DFT results

r2SCAN+D4 predicts that the mercury aluminum chloride Hg3AlCl4 (space group P-1, #2) has a formation energy of -1.10 eV atom⁻¹. DFT-r2SCAN predicts that the Ca-Y-Pd-Cu compound CaYPdCu (space group P4/nmm, #129) has a formation energy of -0.47 eV atom⁻¹.